Computed values

At the derived from AMSET without the carriers' screening of phonons (r²SCAN's bands fitted to HSE06's, with spin-orbit coupling), and from the phonons' Boltzmann equation (r²SCAN) level, monoclinic ordered Cd₀.₅Zn₀.₅Sb (P2₁/c) (temperature: 300) shows a peak figure of merit with holes at 600 K for the lattice scaled from 300 K of 1.16.